DFT results

Rh(111) on MoSi2(110) (molybdenum disilicide structure) was studied in r2SCAN+rVV10 (remark: this method failed its lab check), where its interface separation energy equals 5.17 J/m2, its min(W_sep, 2γ_metal) equals 5.17 J/m2 and its wetting angle θ equals 21 degrees.

Within r2SCAN+rVV10, P-6m2 WN(0001) on Pnma BaBr2(001) is found to have a d_min (film–substrate) of 2.69 Å and an interfacial dipole shift of 2.35 eV.